We ran r2SCAN+rVV10//rev-vdW-DF2 on OH adsorbed on the Rh(111) surface precovered with 6.0 × 10^14 CH3C/cm² (lateral cell area: 1.01 nm²) (remark: the same calculation in rev-vdW-DF2 missed its lab check on clean surfaces; the slab's lower magnetic state isn't used) and found that its formation energy w.r.t. H2O(g) + H2(g) is 0.04 eV and its shift in adsorption energy vs. the clean surface (positive if weaker) is 0.23 eV. We ran r2SCAN on Cl on O's site in amorphous In-Ga oxide (In:Ga = 1:5) (at an O site originally bonded to Ga at 1.87 Å, Ga at 1.91 Å, Ga at 1.92 Å, Fermi level at the conduction band minimum, against ½Cl2 and ½O2) (remark: a learned potential made the glass; not checked against measurements; one site in one model) and found that its formation energy at charge +1 is 2.01 eV. We ran optB88-vdW//rev-vdW-DF2 on O adatom on Mo(110) precovered with 10.7 F atoms per nm² (lateral cell area: 1.12 nm²) (remark: the same calculation in rev-vdW-DF2 missed its lab check on clean surfaces; the layer has a lower arrangement that the search missed) and found that its formation energy w.r.t. H2O(g) + H2(g) is -1.64 eV and its shift in adsorption energy vs. the clean surface (positive if weaker) is 0.28 eV. We ran HSE06 on O at an interstitial site in amorphous In-Ga-Zn oxide (In:Ga:Zn = 5:1:3 at. ratio) (at a site where it rests at charge 0 as a peroxide ion, with O bonded to In at 2.15 Å, In at 2.15 Å, Ga at 2.33 Å, and O bonded to Ga at 1.91 Å, In at 2.51 Å, Fermi level at the conduction band minimum, against ½O2) (remark: a learned potential made the glass; not checked against measurements, and a related check on crystals missed; a single hole may be bound too weakly; one site in one model) and found that its formation energy at charge -1 is 0.42 eV. When vacant O site near the boundary between Al2O3 and GaN(0001) (1.1 Å deep in a-Al2O3 on N-face GaN (000-1), interface 2, 3 Al neighbours, Fermi level at the GaN valence-band maximum, chemical potential from the O2 molecule) is calculated with HSE06 (remark: one site in one model; not checked against measurements), the formation energy of the defect with charge q = +1 is 4.43 eV. We ran RPBE//rev-vdW-DF2 on atomic Si adsorbed on Si/Ti-terminated C54-TiSi2(131) (axes a < b < c) (remark: the same calculation in rev-vdW-DF2 missed its lab check) and found that its formation energy w.r.t. SiH4(g) + H2(g) is -0.61 eV. When O-site F in amorphous In-Ga mixed oxide ([In]:[Ga] = 1:1) (site: O, original coordination: 2 Ga (1.84, 1.85 Å) + 1 In (2.18 Å), Fermi level: CBM, reference states: ½F2 and ½O2) is calculated with r2SCAN (remark: a learned potential made the glass; not checked against measurements; one site in one model), the formation energy at charge +1 is -0.48 eV. We ran r2SCAN on a substitutional nitrogen impurity (N_O) in amorphous In-Ga-Zn-O of composition In:Ga:Zn = 10:1:1 (O site with Zn–O = 2.03 Å and In–O = 2.13, 2.16, 2.37 Å before defect formation, EF = E_CBM, chemical potentials from ½N2 and ½O2) (remark: a learned potential made the glass; not checked against measurements, and a related check on crystals missed; a single hole may be bound too weakly; one site in one model) and found that its formation energy at charge 0 is 4.50 eV. When AlBr2 adsorbed on Al-terminated Al3Ta(110) is calculated with RPBE//rev-vdW-DF2 (remark: the same calculation in rev-vdW-DF2 missed its lab check), the ΔEf (vs. Al(s), HBr(g), H2(g)) is -2.73 eV. We ran rev-vdW-DF2 on Ti(C2H4)Cl3* on γ-TiAl(110) with Al termination (remark: this method missed its lab check) and found that its formation energy relative to Ti(s), CH4(g), HCl(g) and H2(g) is -3.93 eV. When adsorbed CH3O on Si-terminated CoSi2(111) is calculated with optB88-vdW//rev-vdW-DF2 (remark: the same calculation in rev-vdW-DF2 missed its lab check), the E_f [CH4(g)/H2O(g)/H2(g) reference] is 0.20 eV. When the C(CC)CCHCHCH ring adsorbed on Al/Co-terminated CoAl(110) is calculated with r2SCAN+rVV10//rev-vdW-DF2 (remark: the same calculation in rev-vdW-DF2 missed its lab check; the slab's lower magnetic state isn't used), the formation energy w.r.t. CH4(g) + H2(g) is 9.54 eV. When CH3C(CH2)CH2 surface species on an MoSi2(112) slab (tetragonal, Si-terminated) is calculated with rev-vdW-DF2 (remark: this method missed its lab check), the formation energy w.r.t. CH4(g) + H2(g) is 2.40 eV. When cyclo[CCCH2CH2CCHCH2CH2] adsorbed on Ir(211) is calculated with r2SCAN+rVV10//rev-vdW-DF2 (remark: the same calculation in rev-vdW-DF2 missed its lab check), the formation energy w.r.t. CH4(g) + H2(g) is 6.19 eV. When a substitutional fluorine impurity (F_O) in amorphous In-Ga-Zn-O of composition In:Ga:Zn = 2:1:3 (O site, d(O–Zn) = 1.98, 2.02 Å and d(O–In) = 2.07, 2.23 Å in the defect-free cell, EF = E_CBM, chemical potentials from ½F2 and ½O2) is calculated with HSE06 (relaxed in HSE06) (remark: a learned potential made the glass; not checked against measurements; one site in one model), the formation energy at charge +1 is -0.73 eV. We ran HSE06 on N on O's site in amorphous In-Ga-Zn oxide (In:Ga:Zn = 4:2:3) (at an O site originally bonded to Ga at 1.88 Å, Zn at 2.05 Å, Zn at 2.06 Å, In at 2.41 Å, Fermi level at the conduction band minimum, against ½N2 and ½O2) (remark: a learned potential made the glass; not checked against measurements, and a related check on crystals missed; one site in one model) and found that its formation energy at charge +1 is 5.53 eV and its formation energy at charge -1 is 3.30 eV.